{"formula": "HF adsorbed on GaN(0001) with 3/4 ML F (three F per four top Ga atoms)", "case": "non-dissociative adsorption, θ = 0.95 nm⁻²", "xc": "RPBE-D3//r2SCAN+rVV10", "remark": "not checked against measurements; partly dissociated, with a bond stretched by over 18%; the slab has an unscreened polarization field; a bond of the surface opens", "binding energy to the surface (negative if bound) [eV]": -0.86}
{"formula": "AlHMe2 adsorbed on bare Rh(111)", "case": "non-dissociative adsorption, θ = 1.01 nm⁻²", "xc": "r2SCAN+rVV10", "remark": "this method missed its lab check; counts from the monomer, though the vapour can be largely dimers; at best metastable, as a reacted form is lower in r2SCAN+rVV10", "binding energy to the surface (negative if bound) [eV]": -2.54}
{"formula": "SiH3(NEt2) adsorbed on Si(100)-(2×1), with one OH and one H on each dimer, and every OH on the same side of the row", "case": "non-dissociative adsorption, θ = 0.85 nm⁻²", "xc": "rev-vdW-DF2//r2SCAN+rVV10", "remark": "not checked against measurements", "binding energy to the surface (negative if bound) [eV]": -0.67}
{"formula": "(N,N'-diisopropylacetamidinato)copper dimer adsorbed on α-cristobalite SiO2(101) with 4.9 single silanols per nm²", "case": "non-dissociative adsorption, θ = 0.61 nm⁻²", "xc": "r2SCAN+rVV10", "remark": "this method missed its lab check", "binding energy to the surface (negative if bound) [eV]": -1.64}
{"formula": "HCl adsorbed on amorphous Si3N4 with 4.3 F and 4.3 NH per nm²", "case": "coverage 0.86 per nm², intact", "xc": "CCSD(T)-corrected RPA+rSE//r2SCAN+rVV10", "remark": "not checked against measurements; one small patch, and a learned potential made the glass; the surface is metastable, as it has a lower form", "binding energy to the surface (negative if bound) [eV]": -0.35}
{"formula": "adsorbed O2 on Si-terminated NiSi2(111)", "xc": "RPBE//rev-vdW-DF2", "remark": "the same calculation in rev-vdW-DF2 missed its lab check; some starts fell apart, so it may be short-lived", "ΔE_ads (negative for stable adsorption) [eV]": -1.36, "formation energy referenced to gas-phase H2O and H2 [eV]": 3.36}
{"formula": "CH2NH adsorbed on N-terminated ε-TaN(10-11)", "xc": "RPBE//rev-vdW-DF2", "remark": "the same calculation in rev-vdW-DF2 missed its lab check", "ΔE_ads (negative for stable adsorption) [eV]": -2.44, "E_f [CH4(g)/NH3(g)/H2(g) reference] [eV]": 0.02}
{"formula": "AlMe2Cl adsorbed on chlorinated monoclinic HfO2(-111), with 2.3 terminal Cl and 6.9 bridging Cl per nm²", "case": "non-dissociative adsorption, θ = 0.76 nm⁻²", "xc": "RPBE-D3//r2SCAN+rVV10", "remark": "not checked against measurements; counts from the monomer, though the vapour can be largely dimers", "binding energy to the surface (negative if bound) [eV]": -0.66}
{"formula": "N2H4 on a chlorinated rutile TiO2(110) slab with 2.6 terminal and 2.6 bridging Cl per square nanometre", "case": "non-dissociative adsorption, θ = 0.87 nm⁻²", "xc": "RPBE-D3//r2SCAN+rVV10", "remark": "not checked against measurements; depends on the slab's thickness", "binding energy to the surface (negative if bound) [eV]": -1.91}
{"formula": "AlH3(N(CH3)3) adsorbed on Mo(110) precovered with 10.7 F per nm²", "case": "slab area 1.12 × 10⁻¹⁴ cm² per cell", "xc": "RPBE//rev-vdW-DF2", "remark": "the same calculation in rev-vdW-DF2 missed its lab check on clean surfaces; the layer rearranges into a higher form than its reference, and a lower one may exist; an adsorbed state may be short-lived; it may split as it lands; the layer has a lower arrangement that the search missed", "ΔE_ads (negative for stable adsorption) [eV]": -2.22, "change in adsorption energy relative to the clean surface (positive = weaker binding) [eV]": 0.38}
{"formula": "Hacac adsorbed on Al/Sc-terminated Al3Sc(111)", "case": "Hacac: acetylacetone (enol)", "xc": "optB88-vdW//rev-vdW-DF2", "remark": "the same calculation in rev-vdW-DF2 missed its lab check", "ΔE_ads (negative for stable adsorption) [eV]": -1.81, "E_f [CH4(g)/H2O(g)/H2(g) reference] [eV]": 3.41}
{"formula": "SiF2 precursor or reactant on a fluorinated α-Al2O3(0001) surface with 15.3 bridging fluorine atoms per nm²", "case": "non-dissociative adsorption, θ = 0.73 nm⁻²", "xc": "HSE06-D3//r2SCAN+rVV10", "remark": "not checked against measurements", "binding energy to the surface (negative if bound) [eV]": -0.30}
{"formula": "MeNH2 adsorbed on Ru(0001), with a quarter layer of O in hcp hollows (2×2)", "case": "non-dissociative adsorption, θ = 0.99 nm⁻²", "xc": "r2SCAN+rVV10 in VASP", "remark": "not checked against measurements", "binding energy to the surface (negative if bound) [eV]": -1.78}
{"formula": "TiI4 adsorbed on the bare (110) facet of W", "case": "non-dissociative adsorption, θ = 0.88 nm⁻²", "xc": "r2SCAN+rVV10 in VASP", "remark": "this method missed its lab check; partly dissociated, with a bond stretched by over 18%; at best metastable, as a reacted form is lower in r2SCAN+rVV10", "binding energy to the surface (negative if bound) [eV]": -5.99}
{"formula": "CH3NC(CH3)NCH2 adsorbed on the Al/Ni termination of NiAl(110)", "xc": "rev-vdW-DF2", "remark": "this method missed its lab check", "ΔE_ads (negative for stable adsorption) [eV]": -2.40, "E_f [CH4(g)/NH3(g)/H2(g) reference] [eV]": 3.74}
{"formula": "HfCl4 on hydroxylated β-Ga2O3(010) carrying 5.8 on-top and 5.8 bridging OH groups per square nanometre", "case": "non-dissociative adsorption, θ = 0.73 nm⁻²", "xc": "ωB97M-V//r2SCAN+rVV10", "remark": "not checked against measurements", "binding energy to the surface (negative if bound) [eV]": -2.63}
{"formula": "adsorbed SiH2Cl2 on an unsupported WS2 monolayer", "case": "non-dissociative adsorption, θ = 0.72 nm⁻²", "xc": "HSE06-D3//r2SCAN+rVV10", "remark": "not checked against measurements", "binding energy to the surface (negative if bound) [eV]": -0.55}
{"formula": "CO2 adsorbed on Ir(111) already carrying 9.7 O adatoms per square nanometre", "case": "slab area 1.03 × 10⁻¹⁴ cm² per cell", "xc": "optB88-vdW//rev-vdW-DF2", "remark": "the same calculation in rev-vdW-DF2 missed its lab check on clean surfaces; the search may have missed a lower arrangement of the layer", "ΔE_ads (negative for stable adsorption) [eV]": -0.29, "change in adsorption energy relative to the clean surface (positive = weaker binding) [eV]": -0.07}
{"formula": "Al(NMe2)3 adsorbed on bare Co(0001)", "case": "coverage 0.68 per nm², intact", "xc": "r2SCAN+rVV10", "remark": "this method missed its lab check; counts from the monomer, though the vapour can be largely dimers", "binding energy to the surface (negative if bound) [eV]": -2.63}
{"formula": "CpH adsorbed on bare RuAl(110)", "case": "coverage 1.00 per nm², intact", "xc": "rev-vdW-DF2", "remark": "the same calculation in r2SCAN+rVV10 missed its lab check", "binding energy to the surface (negative if bound) [eV]": -2.08}
{"formula": "NH2 on hydroxylated bixbyite Y2O3(111) with 3.1 bridging OH per nm²", "case": "non-dissociative adsorption, θ = 0.52 nm⁻²", "xc": "ωB97M-V//r2SCAN+rVV10", "remark": "not checked against measurements", "binding energy to the surface (negative if bound) [eV]": -0.65}
{"formula": "adsorbed AlH(CH3)F on the Al-terminated γ-TiAl(110) surface", "xc": "RPBE//rev-vdW-DF2", "remark": "the same calculation in rev-vdW-DF2 missed its lab check", "ΔE_ads (negative for stable adsorption) [eV]": -1.25, "formation energy w.r.t. Al(s) + CH4(g) + HF(g) + H2(g) [eV]": -1.46}
{"formula": "Al(CH3CH(CH2)CH3)2(Me-AMD) adsorbed on the Al/Rh-terminated RhAl(110) surface", "case": "Me-amd: N,N'-dimethylacetamidinate", "xc": "rev-vdW-DF2", "remark": "this method missed its lab check", "ΔE_ads (negative for stable adsorption) [eV]": -2.02, "formation energy w.r.t. Al(s) + CH4(g) + NH3(g) + H2(g) [eV]": 6.42}
{"formula": "atomic F adsorbed on bare tetragonal SrTiO3(001), TiO2-ended", "case": "coverage of 0.83 nm⁻²", "xc": "r2SCAN+rVV10", "remark": "not checked against measurements; a self-trapped state could be lower; the gap nearly closes, so it's sensitive to the cell and method; the real surface's reconstruction is left out", "binding energy to the surface (negative if bound) [eV]": -3.45, "adsorption energy using one-half the total energy of free F2 as the zero [eV]": -2.58}
{"formula": "HCl adsorbed on bare monoclinic WO3(001)", "case": "coverage 0.92 per nm², intact", "xc": "r2SCAN+rVV10", "remark": "not checked against measurements", "binding energy to the surface (negative if bound) [eV]": -0.65}
{"formula": "CoCp2 adsorbed on bare TiN(100)", "case": "non-dissociative adsorption, θ = 0.86 nm⁻²", "xc": "vdW-DF2", "remark": "the same calculation in r2SCAN+rVV10 missed its lab check", "binding energy to the surface (negative if bound) [eV]": -0.63}
{"formula": "SiH3(NMe2) adsorbed on AlN(0001), with NH2 on three in four of the top Al atoms and NH3 on the rest", "case": "non-dissociative adsorption, θ = 1.00 nm⁻²", "xc": "rev-vdW-DF2//r2SCAN+rVV10", "remark": "not checked against measurements; the slab has an unscreened polarization field", "binding energy to the surface (negative if bound) [eV]": -0.46}
{"formula": "adsorbed H2O on Al-terminated Al3Ta(110)", "xc": "optB88-vdW//rev-vdW-DF2", "remark": "the same calculation in rev-vdW-DF2 missed its lab check", "ΔE_ads (negative for stable adsorption) [eV]": -0.55}
{"formula": "OH adsorbed on the clean α-MoO3(010) surface", "case": "non-dissociative adsorption, θ = 0.77 nm⁻²", "xc": "RPBE-D3//r2SCAN+rVV10", "remark": "not checked against measurements", "binding energy to the surface (negative if bound) [eV]": -0.18}
{"formula": "O2 adsorbed on fluorinated rutile SnO2(110), with 4.7 terminal F and 4.7 bridging F per nm²", "case": "coverage 0.78 per nm², intact", "xc": "RPBE-D3//r2SCAN+rVV10", "remark": "not checked against measurements; the gap nearly closes, so it's sensitive to the cell and method; depends on the slab's thickness", "binding energy to the surface (negative if bound) [eV]": -0.12}
{"formula": "adsorbed SiH3(NiPr2) on an unsupported MoS2 monolayer", "case": "non-dissociative adsorption, θ = 0.72 nm⁻²", "xc": "HSE06-D3//r2SCAN+rVV10", "remark": "not checked against measurements", "binding energy to the surface (negative if bound) [eV]": -0.74}
{"formula": "adsorbed HF on fluorinated bixbyite-phase In2O3(111) with a bridging F density of 3.4 nm⁻²", "case": "non-dissociative adsorption, θ = 0.56 nm⁻²", "xc": "RPA@PBEsol//r2SCAN+rVV10", "remark": "not checked against measurements; partly dissociated, with a bond stretched by over 18%; at best metastable, as a reacted form is lower in r2SCAN+rVV10; a bond of the surface opens", "binding energy to the surface (negative if bound) [eV]": -0.95}